Computed values

formula & space group & theory & V/N [A^3/atom] \\
\hline
AgScSe₂ & R3̄m & r²SCAN+rVV10 & 21.7 \\